Simulation summary

With r2SCAN meta-GGA, we obtain for a (0 1 0)-oriented Lu2Pt surface [#62] (film thickness 6.9 Å) a mean distance to the nearest neighbour of 2.732 Å, a distance between the film's outermost nuclei of 4.966 Å and a shortest distance between two atoms of 2.651 Å.